Simulation summary

When K(110) on a calcium hexaboride-type YB₆(111) substrate is calculated with r2SCAN+rVV10, the work of separation is 0.82 J m⁻², the W_adh (upper limit 2 × metal surface energy) is 0.26 J m⁻², the contact angle is 0 ° and the metal–substrate distance is 2.53 Å. When MgS/In0.1875Ga0.8125As on MgS(110) is calculated with HSE06 + spin-orbit coupling, the valence band offset (MgS relative to In₀.₁₈₇₅Ga₀.₈₁₂₅As) is -2.770 eV, the calculated E_g(MgS) is 4.539 eV and the calculated E_g(In₀.₁₈₇₅Ga₀.₈₁₂₅As) is 1.059 eV. We ran r2SCAN with HSE06 band edges on the Tl₃Co–amorphous Al₂O₃ interface (remark: a learned potential made the glass; doubtful) and found that its p-type SBH is 4.52 eV. When tetragonal SnO₂(100) covered by tetragonal Hf₃Si₂(100) is calculated with r2SCAN+rVV10 with HSE06 band edges (remark: this method failed a lab check: a barrier's change between two metals on one substrate), the n-type SBH is -0.48 eV and the p-type SBH is 3.34 eV. We ran a dielectric-dependent hybrid + spin-orbit coupling on BaHf0.75Ti0.25O3/BaSnO3 on BaHf0.75Ti0.25O3(001) (remark: this method failed a lab check: barrier for electrons) and found that its conduction band offset (BaSnO₃ relative to BaHf₀.₇₅Ti₀.₂₅O₃) is -1.648 eV. We ran r2SCAN+rVV10 on Fd-3m ZrW2(100) on Fm-3m MnSe(100) (remark: this method failed a lab check: work of separation) and found that its work of separation is 3.19 J m⁻². When orthorhombic PdSe₂(001) covered by hexagonal Tm(0001) is calculated with r2SCAN+rVV10 with HSE06 band edges (remark: this method failed a lab check: a barrier's change between two metals on one substrate; 4f levels left out), the p-type SBH is 0.50 eV. When Im-3m K(110) on Fm-3m TaC(100) is calculated with r2SCAN+rVV10, the work of separation is 0.68 J m⁻², the shortest nearest-neighbour distance across the interface is 2.97 Å and the interfacial contact potential is -1.16 eV.